Calculated properties

1. reaction Cu(hfac)2* → Cu(CF3C(O)CC(CF3)O)(hfac)* + H* on Al-terminated θ-CuAl2(001) precovered with 3.8 C2H5 per nm², 1.83 nm² cell, hfac: hexafluoroacetylacetonate: r2SCAN+rVV10//rev-vdW-DF2 (remark: the same calculation in rev-vdW-DF2 missed its lab check on clean surfaces' barriers; the barrier may be too high, as the path starts above the reactants' lowest state; the layer rearranges into a higher form than its reference, and a lower one may exist) transition-state energy relative to the gas-phase reactant -2.92 eV
2. dissociation of SiH3OC(CH3)(CHC(CH3)(O))* into acac* and SiH3* on Si-terminated PtSi(011) (b < a < c setting), acac: acetylacetonate: r2SCAN+rVV10//rev-vdW-DF2 (remark: the same calculation in rev-vdW-DF2 missed its lab check; the saddle is mainly another motion than the bond's breaking) transition-state energy relative to the gas-phase reactant -1.66 eV
3. the reaction Ir(EtCp)(cod)* → Ir(EtCp)* + cod* on Ir(111) precovered with 7.4 O per nm², 1.61 nm² cell, cod: 1,5-cyclooctadiene: optB88-vdW//rev-vdW-DF2 (remark: the same calculation in rev-vdW-DF2 missed its lab check on clean surfaces' barriers; DFT didn't follow the whole path) transition-state energy relative to the gas-phase reactant 0.16 eV
4. scission of surface-bound Zn(C2H5)2 into surface-bound Zn(C2H5) and C2H5 on Rh(111) predosed with Cl to 6.0 atoms/nm², 1.01 nm² surface supercell: r2SCAN+rVV10//rev-vdW-DF2 (remark: the same calculation in rev-vdW-DF2 missed its lab check on clean surfaces' barriers; any barrier to entering the layer is left out; the slab's lower magnetic state isn't used) transition-state energy relative to the gas-phase reactant -0.99 eV
5. the reaction iPr-dad* → 2 CH3CH(CH3)NCH* on Ni/Si-terminated NiSi(111), iPr-dad: 1,4-diisopropyl-1,4-diazabutadiene: r2SCAN+rVV10//rev-vdW-DF2 (remark: the same calculation in rev-vdW-DF2 missed its lab check; the barrier may be too low, as DFT didn't follow the whole path) transition-state energy relative to the gas-phase reactant -3.21 eV
6. SiH2F2* → SiH2F* + F* on Ru(0001): r2SCAN+rVV10//rev-vdW-DF2 (remark: the same calculation in rev-vdW-DF2 missed its lab check; the path may rise further; it probably has a faster way to split; only an estimate, as no saddle converged; a reactant or product has no intact minimum) transition-state energy relative to the gas-phase reactant -0.28 eV
7. reaction Al(C2H5)3* → Al(C2H5)2* + C2H5* on Al/Ni-terminated NiAl(110) precovered with 5.3 C2H5 per nm², 0.94 nm² surface supercell: optB88-vdW//rev-vdW-DF2 (remark: the same calculation in rev-vdW-DF2 missed its lab check on clean surfaces' barriers; counts from the reactant's rearranged layer; the top may be too high, as its layer is in a higher form than the reactant's) transition-state energy relative to the gas-phase reactant 1.11 eV
8. reaction Cu(hfac)(cod)* → Cu(CF3C(O)CC(CF3)O)(cod)* + H* on Cu(111), cod: 1,5-cyclooctadiene, hfac: hexafluoroacetylacetonate: RPBE//rev-vdW-DF2 (remark: only an estimate, as no saddle converged) transition-state energy relative to the gas-phase reactant 2.85 eV
9. the reaction Ni(acac)2* → Ni(CH3C(O)CHC(CH2)O)(acac)* + H* on Si-terminated NiSi2(111), acac: acetylacetonate: RPBE//rev-vdW-DF2 (remark: a lower path, on which other bonds change too, may exist; the barrier may be too low, as DFT didn't follow the whole path) transition-state energy relative to the gas-phase reactant 1.94 eV
10. the reaction SiBr3Cl* → SiBr3* + Cl* on Si-terminated C54-TiSi2(111): RPBE//rev-vdW-DF2 transition-state energy relative to the gas-phase reactant 1.06 eV
11. AlHF2* → AlF2* + H* on Mo(110): r2SCAN+rVV10//rev-vdW-DF2 (remark: the same calculation in rev-vdW-DF2 missed its lab check) transition-state energy relative to the gas-phase reactant -2.77 eV
12. the reaction SiClF3* → SiF3* + Cl* on Si-terminated IrSi(011) (axes b < a < c): RPBE//rev-vdW-DF2 transition-state energy relative to the gas-phase reactant 1.05 eV
13. SiH2I2* dissociation into SiHI2* and H* on the Si-terminated (112) surface of tetragonal MoSi2 with 12.1 preadsorbed O atoms per nm², 1.24 nm² surface supercell: r2SCAN+rVV10//rev-vdW-DF2 (remark: the same calculation in rev-vdW-DF2 missed its lab check on clean surfaces' barriers; the layer has a lower arrangement that the search missed; the surface itself rearranges; may include a further rebuilding of the surface) transition-state energy relative to the gas-phase reactant 0.38 eV
14. AlH3(a) → AlH2(a) + H(a) on IrAl(110)-Al/Ir: r2SCAN+rVV10//rev-vdW-DF2 (remark: the same calculation in rev-vdW-DF2 missed its lab check) transition-state energy relative to the gas-phase reactant -4.18 eV
15. the reaction AlF2I* → AlFI* + F* on Al/Co-terminated CoAl(110): r2SCAN+rVV10//rev-vdW-DF2 (remark: the same calculation in rev-vdW-DF2 missed its lab check; the slab's lower magnetic state isn't used) transition-state energy relative to the gas-phase reactant -1.56 eV
16. CH3OH* dissociation into CH3* + OH* on ScSi(010) with a mixed Sc/Si termination (c < a < b): rev-vdW-DF2 (remark: this method missed its lab check) transition-state energy relative to the gas-phase reactant -0.12 eV
17. reaction EtCpH* → (EtCp)* + H* on Co/Si-terminated CoSi2(110), EtCpH: 1-ethylcyclopentadiene: RPBE//rev-vdW-DF2 transition-state energy relative to the gas-phase reactant 0.99 eV
18. AlH2I(a) → AlHI(a) + H(a) on RhAl(110)-Al/Rh: optB88-vdW//rev-vdW-DF2 (remark: the same calculation in rev-vdW-DF2 missed its lab check) transition-state energy relative to the gas-phase reactant -3.01 eV
19. the reaction TaCp(CO)4* → Ta(CO)4* + (Cp)* on Al-terminated Al3Ta(110): RPBE//rev-vdW-DF2 transition-state energy relative to the gas-phase reactant 1.69 eV
20. CH3Cl(a) → CH3(a) + Cl(a) on TiN(100)-N/Ti: RPBE//rev-vdW-DF2 (remark: a structure isn't fully relaxed) transition-state energy relative to the gas-phase reactant 0.53 eV